Task: estimate the r2SCAN+rVV10 result for tin-119 Mössbauer spectra of AuSnAsTe3 (space group P21/m).
Answer: δ(Sn) relative to CaSnO3 or SnO2 3.50 mm/s, ΔE_Q(Sn) -0.63 mm/s, Sn-site V_zz 7.27 ×10²¹ V/m² and η_Q(Sn) 0.50

Task: estimate the r2SCAN meta-GGA result for BaAg2ZnIn (space group Imm2).
Answer: size of the Zn NMR quadrupolar coupling C_Q 9.52 MHz, max. NQR freq. (Zn) 2.85 MHz, In-site V_zz -7.90 ×10²¹ V/m², η_Q(In) 0.90, size of the In NMR quadrupolar coupling C_Q 147 MHz and max. NQR freq. (In) 22.9 MHz

Q: What does r2SCAN meta-GGA give for MoAl5 (space group R-3c)?
A: The dip position in the reflection spectrum is 520 nm and the reflectance at the dip is 52 %.

Q: What does r2SCAN meta-GGA give for AuInGa (space group P4/nmm)?
A: The G is 22.5 GPa, the elastic modulus is 61.5 GPa, the Poisson's coefficient ν is 0.37, the density ρ is 9.92 g/cm^3, the K is 76.6 GPa and the elastic anisotropy (universal index) is 0.23.

Task: estimate the r2SCAN+rVV10 result for C36H30As2N2O4Pd (space group P-1).
Answer: number of 2p electrons per oxygen atom in filled states 4.4 and DOS-weighted average of E − E_VBM over occupied O 2p states -3.41 eV

Q: What does r2SCAN meta-GGA give for EuNiSi2 (space group Cmcm)?
A: The size of the Ni NMR quadrupolar coupling C_Q is 4.94 MHz and the max. NQR freq. (Ni) is 2.60 MHz.

Task: estimate the r2SCAN meta-GGA result for Cu2AuGa (space group I-4m2).
Answer: density of states at the Fermi level 0.30 per eV per atom

Task: estimate the r2SCAN meta-GGA result for iridium-193 Mössbauer spectra of CaIrPdGa2 (space group P4/nmm).
Answer: isomer shift (IS) at the Ir site relative to Ir metal 1.14 mm/s

Task: estimate the r2SCAN meta-GGA result for YSc2HfN4 (space group P2/m).
Answer: number of 2p electrons per nitrogen atom in filled states 4.2 and band center ε_2p − E_F of occupied N states -4.20 eV

Task: estimate the r2SCAN+rVV10 shifted to the HSE06 gap result for C11H17NO6 (space group P21).
Answer: photon energy hν at the 1 per micron onset of direct absorption 6.50 eV, calculated E_onset − E_g 0.05 eV, photon energy hν at the 10 per micron onset of direct absorption 7.27 eV, direct absorption coefficient at 589 nm 0.00 per μm and theoretical maximum power conversion efficiency of a 0.5 μm thick solar cell from direct absorption 0.0 %

Task: estimate the r2SCAN+rVV10 result for Rb2CeSnSe4 (space group P2/m).
Answer: volume per atom 31.6 Å³/atom

Task: estimate the r2SCAN+U+rVV10 result for MnIn2SnCl6 (space group R-3).
Answer: mean atoms-in-molecules (AIM) basin volume for Mn 11.1 Å^3, mean atoms-in-molecules (AIM) basin volume for In 31.9 Å^3, mean atoms-in-molecules (AIM) basin volume for Sn 22.0 Å^3 and mean atoms-in-molecules (AIM) basin volume for Cl 30.3 Å^3

Task: estimate the r2SCAN meta-GGA result for antimony-121 Mössbauer spectra of Cs3Sb2(NO3)3F6 (space group C2/c).
Answer: Sb Mössbauer isomer shift with respect to InSb -6.31 mm/s, Sb quadrupole interaction eQV_zz 15.27 mm/s, Sb-site V_zz -34.8 ×10²¹ V/m² and η_Q(Sb) 0.04

Task: estimate the r2SCAN meta-GGA result for Sr2Pt3Ge5 (space group Ibam).
Answer: Sr-site V_zz -1.86 ×10²¹ V/m², η_Q(Sr) 0.71, size of the Sr NMR quadrupolar coupling C_Q 13.7 MHz and max. NQR freq. (Sr) 2.19 MHz

Task: estimate the r2SCAN meta-GGA result for La5Ga (space group C2/m).
Answer: elastic tensor component C44 21.0 GPa, elastic tensor component C55 14.8 GPa, elastic tensor component C66 20.1 GPa, elastic tensor component C15 -4.3 GPa, elastic tensor component C25 -2.2 GPa and elastic tensor component C35 7.5 GPa

Task: estimate the r2SCAN meta-GGA result for palmierite-type Ba3V2O8.
Answer: elastic tensor component C11 113 GPa, elastic tensor component C12 53.0 GPa, elastic tensor component C13 56.4 GPa, elastic tensor component C33 166 GPa, elastic tensor component C44 37.0 GPa and elastic tensor component C14 -5.3 GPa

Q: What does r2SCAN meta-GGA give for Co2AuS4 (space group Fd-3m)?
A: The density of states at the Fermi level is 0.46 per eV per atom.

Q: What does r2SCAN meta-GGA give for Sr2MgPd3Al4 (space group P-4m2)?
A: The interband ε_2 at 3 eV is 3.8 and the interband ε_2 at 5 eV is 4.3.

Task: estimate the r2SCAN meta-GGA result for Hf2TiAgN (space group P4/mmm).
Answer: number of 5d electrons per hafnium atom in filled states 2.9, band center ε_5d − E_F of occupied Hf states -2.37 eV, number of 3d electrons per titanium atom in filled states 2.8, band center ε_3d − E_F of occupied Ti states -1.73 eV, number of 4d electrons per silver atom in filled states 9.6 and band center ε_4d − E_F of occupied Ag states -5.25 eV

Task: estimate the HSE06 hybrid DFT result for Cs2GaTiBr6 (space group Immm).
Answer: calculated E_g^dir 2.44 eV

Q: What does r2SCAN+rVV10 give for CuGa5Te8 (space group C2)?
A: The formation energy from the elements is -0.37 eV per atom.

Q: What does r2SCAN meta-GGA give for TiCoCuIn (space group F-43m)?
A: The elastic tensor component C11 is 191 GPa, the elastic tensor component C12 is 110 GPa and the elastic tensor component C44 is 98.4 GPa.

Q: What does r2SCAN+rVV10 give for RbZnO (space group Immm)?
A: The conduction-band density-of-states effective mass is 5.2 mₑ, the effective density of states for electrons at T = 300 K is 3e+20 cm⁻³, the ΔE to next CB is 2.01 eV, the valence-band hole effective mass is 1.0 mₑ, the valence band DOS mass is 3.4 mₑ and the N_v at 300 K is 1.6e+20 cm⁻³.

Q: What does r2SCAN+U give for Ba2Nb3WO12 (space group R-3m)?
A: The number of 5p electrons per barium atom in filled states is 5.9, the DOS-weighted average of E − E_VBM over occupied Ba 5p states is -13.46 eV, the number of 4d electrons per niobium atom in filled states is 2.5, the DOS-weighted average of E − E_VBM over occupied Nb 4d states is -5.50 eV, the number of 5d electrons per tungsten atom in filled states is 3.2 and the DOS-weighted average of E − E_VBM over occupied W 5d states is -5.16 eV.